{"compound": "TiNiGa", "space_group": "I4mm", "method": "HSE06", "compression modulus [GPa]": 156}
{"compound": "Al2BGa2P5", "space_group": "R3m", "method": "GFN1-xTB (tight binding)", "compression modulus [GPa]": 81}
{"compound": "Au3Cu3In2Pd3Sn", "space_group": "P-1", "method": "PBEsol", "compression modulus [GPa]": 153}
{"compound": "AlBi2O6Ru", "space_group": "R-3", "method": "MACE-MPA-0 (machine-learned potential)", "compression modulus [GPa]": 113}
{"compound": "Cl6CsFrTi", "space_group": "F-43m", "method": "PET-MAD-S 1.6+D3(BJ) (machine-learned potential)", "compression modulus [GPa]": 19}
{"compound": "Nb2VMo", "space_group": "F-43m", "method": "PBEsol", "compression modulus [GPa]": 208}
{"compound": "S4Se6Ti2Zr3", "space_group": "P3m1", "method": "r2SCAN+rVV10", "compression modulus [GPa]": 37}
{"compound": "ordered Mg3In0.5Al0.5", "space_group": "Amm2", "method": "HSE06", "compression modulus [GPa]": 42}